{"compound": "unsupported (010) nanosheet comprising 6 cationic layers of orthorhombic Pca21-HfO₂", "system": "c-axis polarization, 1 NH₃ added to each side of the slab, in-plane cell area 26 Å²", "method": "LDA on r²SCAN+rVV10 geometries", "remark": "not checked against measurements", "surface energy (mean of both faces, relative to the crystal and free NH3 at 0 K) [J/m2]": 1.02, "energy relative to the bulk monoclinic (P21/c) phase and free NH3 at 0 K [meV per cation]": 327.5, "energy of the crystal that it was cut from relative to the bulk monoclinic (P21/c) phase [meV per cation]": 48.6, "energy change from the bare film (per NH3 taken up, negative if favorable) [eV]": -1.828}
{"compound": "unsupported 6-cation-layer ZrO₂ (010) slab cleaved from the monoclinic P21/c phase", "system": "lateral cell dimensions optimized, as-cut areas used, no adsorbates", "method": "r²SCAN on r²SCAN+rVV10 geometries", "remark": "not checked against measurements", "surface energy (mean of both faces) [J/m2]": 1.35, "energy relative to the bulk monoclinic (P21/c) phase [meV per cation]": 377.1, "magnitude of the difference between its faces' vacuum levels [eV]": 0.00}